At the TASK level, a (1 0 0)-oriented surface of Cs2Te3 (Immm) (4.4 Å film) shows an ionization potential (IP) of 3.34 eV.
At the HISS level, the (100) surface of Mg2CdZnSe4 (I-42m) (8.9 Å film) shows an ionization potential (IP) of 6.83 eV.